DFT results

| Formula | Space group | Theory | Remark | Energy of mixing from ZrC and ZrO in the Fm-3m structure [meV/atom] |
|---|---|---|---|---|
| Zr₄C₃O | Pm3̄m | r2SCAN | doubtful: the cell and its end members may not have kept one structure | -129.4 |
| Zr₄CO₃ | Pm3̄m | PBEsol | doubtful: the cell and its end members may not have kept one structure | -89.51 |